amorphous form of InGaZnO4, O atom (bonded to 1 In, 1 Ga and 2 Zn; 3.00 Å from the defect) at interstitial H (charge +1; as a hydroxyl; nearest metals Zn at 2.3 Å, Ga at 2.5 Å, Zn at 2.6 Å, Ga at 2.7 Å and Zn at 3.4 Å) by DFT-r2SCAN (remark: not checked against measurements; a learned potential made the glass; without the cell's charged background, about 0.2 eV higher per unit of positive charge; with the core hole its sign may differ) → initial-state O 1s core-level shift (CLS) from the mean O binding energy in the defect-free film -0.03 eV, defect-induced initial-state shift in the O 1s binding energy of the same atom 0.19 eV